* an isolated pair of neutral Y and Au atoms, lowest electronic state found, relative to the separate atoms: scalar-relativistic Hartree-Fock (remark: not checked against measurements) interaction energy (1.4 Å apart) 43.45 eV, interaction energy (1.5 Å apart) 28.57 eV, interaction energy (1.6 Å apart) 18.88 eV, interaction energy (1.8 Å apart) 8.220 eV, interaction energy (2 Å apart) 3.152 eV, interaction energy (2.2 Å apart) 0.554 eV
* isolated neutral Kr–Mo diatomic system, lowest electronic state found, relative to the separated-atom limit: scalar-relativistic Hartree-Fock (remark: not checked against measurements) interaction energy (0.7 Å apart) 743.4 eV, interaction energy (0.8 Å apart) 470.8 eV, interaction energy (0.9 Å apart) 306.4 eV, interaction energy (1 Å apart) 202.4 eV, interaction energy (1.1 Å apart) 135.7 eV, interaction energy (1.2 Å apart) 91.87 eV
* isolated neutral Ca–Rh diatomic system, lowest electronic state found, relative to the separated-atom limit: scalar-relativistic CCSD(T) (remark: not checked against measurements) interaction energy (0.7 Å apart) 530.9 eV, interaction energy (0.8 Å apart) 306.3 eV, interaction energy (0.9 Å apart) 180.9 eV, interaction energy (1 Å apart) 109.8 eV, interaction energy (1.1 Å apart) 67.55 eV, interaction energy (1.2 Å apart) 41.28 eV
* isolated neutral K–Ge diatomic system, lowest electronic state found, relative to the separated-atom limit: scalar-relativistic CCSD(T) (remark: not checked against measurements) interaction energy (0.2 Å apart) 11247.3 eV, interaction energy (0.25 Å apart) 6870.7 eV, interaction energy (0.3 Å apart) 4441.0 eV, interaction energy (0.35 Å apart) 3031.1 eV, interaction energy (0.4 Å apart) 2169.6 eV, interaction energy (0.45 Å apart) 1596.4 eV
* an isolated pair of neutral In and Re atoms, lowest electronic state found, relative to the separate atoms: scalar-relativistic LDA (remark: not checked against measurements; lacks spin-orbit coupling, which matters here) interaction energy (1.8 Å apart) 7.462 eV, interaction energy (2 Å apart) 1.523 eV, interaction energy (2.2 Å apart) -0.841 eV, interaction energy (2.4 Å apart) -1.764 eV
* isolated neutral Br–Cd diatomic system, lowest electronic state found, relative to the separated-atom limit: scalar-relativistic ωB97M-V (remark: not checked against measurements) interaction energy (1.3 Å apart) 50.72 eV, interaction energy (1.4 Å apart) 33.09 eV, interaction energy (1.5 Å apart) 21.36 eV, interaction energy (1.6 Å apart) 13.46 eV, interaction energy (1.8 Å apart) 4.506 eV, interaction energy (2 Å apart) 0.508 eV
* isolated neutral Cl–Sb diatomic system, lowest electronic state found, relative to the separated-atom limit: scalar-relativistic PBE0 (remark: not checked against measurements) interaction energy (0.25 Å apart) 9071.2 eV, interaction energy (0.3 Å apart) 6058.7 eV, interaction energy (0.35 Å apart) 4120.4 eV, interaction energy (0.4 Å apart) 2892.1 eV, interaction energy (0.45 Å apart) 2099.8 eV, interaction energy (0.5 Å apart) 1569.1 eV
* an isolated pair of neutral He and Lu atoms, lowest electronic state found, relative to the separate atoms: scalar-relativistic PBE0 (remark: not checked against measurements) interaction energy (2.4 Å apart) 0.255 eV, interaction energy (2.6 Å apart) 0.175 eV, interaction energy (2.8 Å apart) 0.117 eV, interaction energy (3 Å apart) 0.075 eV, interaction energy (3.25 Å apart) 0.040 eV
* an isolated pair of neutral Be and Sc atoms, lowest electronic state found, relative to the separate atoms: scalar-relativistic MP2 (remark: not checked against measurements; less sure, as one determinant describes the pair poorly) interaction energy (1.3 Å apart) 8.279 eV, interaction energy (1.8 Å apart) 2.069 eV, interaction energy (2.2 Å apart) 0.852 eV
* isolated neutral S–Tl diatomic system, lowest electronic state found, relative to the separated-atom limit: scalar-relativistic r2SCAN (remark: not checked against measurements; lacks spin-orbit coupling, which matters here) interaction energy (1 Å apart) 147.0 eV, interaction energy (1.1 Å apart) 94.42 eV, interaction energy (1.2 Å apart) 61.31 eV, interaction energy (1.3 Å apart) 39.66 eV, interaction energy (1.4 Å apart) 25.13 eV, interaction energy (1.5 Å apart) 15.28 eV
* isolated neutral N–Re diatomic system, lowest electronic state found, relative to the separated-atom limit: scalar-relativistic ωB97M-V (remark: not checked against measurements; lacks spin-orbit coupling, which matters here) interaction energy (1.4 Å apart) -2.463 eV, interaction energy (1.5 Å apart) -4.326 eV
* isolated neutral Si–Pd diatomic system, lowest electronic state found, relative to the separated-atom limit: scalar-relativistic CCSD(T) (remark: not checked against measurements) interaction energy (0.2 Å apart) 11499.6 eV, interaction energy (0.25 Å apart) 7053.1 eV, interaction energy (0.3 Å apart) 4650.9 eV, interaction energy (0.35 Å apart) 3243.7 eV, interaction energy (0.4 Å apart) 2298.6 eV, interaction energy (0.45 Å apart) 1643.6 eV
* an isolated pair of neutral Ti and Zn atoms, lowest electronic state found, relative to the separate atoms: scalar-relativistic PBE0 (remark: not checked against measurements) interaction energy (1.8 Å apart) 3.567 eV, interaction energy (2 Å apart) 1.424 eV, interaction energy (2.2 Å apart) 0.360 eV, interaction energy (2.4 Å apart) -0.123 eV
* isolated neutral Nb–Ba diatomic system, lowest electronic state found, relative to the separated-atom limit: scalar-relativistic PBE0 (remark: not checked against measurements) interaction energy (1.4 Å apart) 53.66 eV, interaction energy (1.5 Å apart) 35.16 eV, interaction energy (1.6 Å apart) 22.68 eV, interaction energy (1.8 Å apart) 8.744 eV, interaction energy (2 Å apart) 2.651 eV, interaction energy (2.2 Å apart) 0.338 eV
* isolated neutral Mo–Bi diatomic system, lowest electronic state found, relative to the separated-atom limit: scalar-relativistic LDA (remark: not checked against measurements) interaction energy (0.9 Å apart) 468.9 eV, interaction energy (1 Å apart) 298.3 eV, interaction energy (1.1 Å apart) 195.1 eV
* an isolated pair of neutral Ne and Cs atoms, lowest electronic state found, relative to the separate atoms: scalar-relativistic CCSD(T) (remark: not checked against measurements) interaction energy (3.25 Å apart) 0.064 eV
* isolated neutral Mo–Ag diatomic system, lowest electronic state found, relative to the separated-atom limit: scalar-relativistic MP2 (remark: not checked against measurements; less sure, as one determinant describes the pair poorly) interaction energy (0.45 Å apart) 3882.3 eV, interaction energy (1.8 Å apart) 5.986 eV
* isolated neutral Ne–Nb diatomic system, lowest electronic state found, relative to the separated-atom limit: scalar-relativistic ωB97M-V (remark: not checked against measurements) interaction energy (0.5 Å apart) 843.4 eV, interaction energy (0.6 Å apart) 471.9 eV, interaction energy (0.7 Å apart) 268.3 eV, interaction energy (0.8 Å apart) 160.4 eV, interaction energy (0.9 Å apart) 101.3 eV, interaction energy (1 Å apart) 66.39 eV
* isolated neutral Fe–Sn diatomic system, lowest electronic state found, relative to the separated-atom limit: scalar-relativistic MP2 (remark: not checked against measurements) interaction energy (0.8 Å apart) 380.1 eV, interaction energy (1 Å apart) 157.8 eV, interaction energy (1.1 Å apart) 101.9 eV, interaction energy (1.6 Å apart) 11.09 eV, interaction energy (2 Å apart) 0.909 eV, interaction energy (2.2 Å apart) -0.317 eV
* isolated neutral Na–Ti diatomic system, lowest electronic state found, relative to the separated-atom limit: scalar-relativistic ωB97M-V (remark: not checked against measurements) interaction energy (0.125 Å apart) 11901.9 eV, interaction energy (0.15 Å apart) 8658.0 eV, interaction energy (0.2 Å apart) 4964.9 eV, interaction energy (0.25 Å apart) 3103.8 eV, interaction energy (0.3 Å apart) 2090.5 eV, interaction energy (0.35 Å apart) 1490.3 eV
* isolated neutral V–Pt diatomic system, lowest electronic state found, relative to the separated-atom limit: scalar-relativistic r2SCAN (remark: not checked against measurements) interaction energy (0.3 Å apart) 9979.2 eV, interaction energy (0.35 Å apart) 6659.3 eV, interaction energy (0.4 Å apart) 4542.9 eV, interaction energy (0.45 Å apart) 3184.6 eV, interaction energy (0.5 Å apart) 2297.1 eV, interaction energy (0.6 Å apart) 1263.5 eV
* an isolated pair of neutral Cd and Ir atoms, lowest electronic state found, relative to the separate atoms: scalar-relativistic r2SCAN (remark: not checked against measurements) interaction energy (0.4 Å apart) 8181.6 eV, interaction energy (0.45 Å apart) 5669.1 eV, interaction energy (0.5 Å apart) 4049.5 eV, interaction energy (0.6 Å apart) 2218.2 eV, interaction energy (0.7 Å apart) 1271.6 eV, interaction energy (0.8 Å apart) 744.1 eV
* isolated neutral Co–Sb diatomic system, lowest electronic state found, relative to the separated-atom limit: scalar-relativistic LDA (remark: not checked against measurements) interaction energy (0.3 Å apart) 8578.8 eV, interaction energy (0.35 Å apart) 5782.7 eV, interaction energy (0.4 Å apart) 4032.8 eV, interaction energy (0.45 Å apart) 2907.5 eV, interaction energy (0.5 Å apart) 2087.4 eV, interaction energy (0.6 Å apart) 1107.2 eV
* isolated neutral Cu–Xe diatomic system, lowest electronic state found, relative to the separated-atom limit: scalar-relativistic CCSD(T) (remark: not checked against measurements) interaction energy (2.2 Å apart) 0.771 eV, interaction energy (2.4 Å apart) 0.309 eV, interaction energy (2.6 Å apart) 0.134 eV
* isolated neutral Y–Cd diatomic system, lowest electronic state found, relative to the separated-atom limit: scalar-relativistic MP2 (remark: not checked against measurements) interaction energy (3 Å apart) 0.007 eV
* isolated neutral Ru–Xe diatomic system, lowest electronic state found, relative to the separated-atom limit: scalar-relativistic LDA (remark: not checked against measurements) interaction energy (0.35 Å apart) 8897.1 eV, interaction energy (0.4 Å apart) 6142.1 eV, interaction energy (0.45 Å apart) 4437.3 eV, interaction energy (0.5 Å apart) 3298.2 eV, interaction energy (0.6 Å apart) 1877.8 eV, interaction energy (0.7 Å apart) 1083.9 eV
* isolated neutral Cl–Ga diatomic system, lowest electronic state found, relative to the separated-atom limit: scalar-relativistic r2SCAN (remark: not checked against measurements) interaction energy (1.1 Å apart) 50.10 eV, interaction energy (1.2 Å apart) 31.50 eV, interaction energy (1.3 Å apart) 18.81 eV, interaction energy (1.4 Å apart) 10.24 eV, interaction energy (1.5 Å apart) 4.531 eV, interaction energy (1.6 Å apart) 0.790 eV
* isolated neutral Mn–Te diatomic system, lowest electronic state found, relative to the separated-atom limit: scalar-relativistic Hartree-Fock (remark: not checked against measurements) interaction energy (0.7 Å apart) 648.4 eV, interaction energy (0.8 Å apart) 408.2 eV, interaction energy (0.9 Å apart) 267.3 eV, interaction energy (1 Å apart) 177.2 eV, interaction energy (1.1 Å apart) 117.7 eV, interaction energy (1.2 Å apart) 77.83 eV
* an isolated pair of neutral Ni and Re atoms, lowest electronic state found, relative to the separate atoms: scalar-relativistic Hartree-Fock (remark: not checked against measurements) interaction energy (0.35 Å apart) 7476.0 eV, interaction energy (0.4 Å apart) 5035.0 eV, interaction energy (0.45 Å apart) 3513.6 eV, interaction energy (0.5 Å apart) 2519.3 eV, interaction energy (0.6 Å apart) 1348.2 eV, interaction energy (0.7 Å apart) 728.4 eV
* isolated neutral Ru–Pb diatomic system, lowest electronic state found, relative to the separated-atom limit: scalar-relativistic r2SCAN (remark: not checked against measurements) interaction energy (0.4 Å apart) 8108.7 eV, interaction energy (0.45 Å apart) 5662.0 eV, interaction energy (0.5 Å apart) 4071.8 eV, interaction energy (0.6 Å apart) 2261.0 eV, interaction energy (0.7 Å apart) 1309.6 eV, interaction energy (0.8 Å apart) 773.7 eV
* an isolated pair of neutral P and Ru atoms, lowest electronic state found, relative to the separate atoms: scalar-relativistic MP2 (remark: not checked against measurements; far from CCSD(T), as second order isn't enough) interaction energy (2 Å apart) -4.808 eV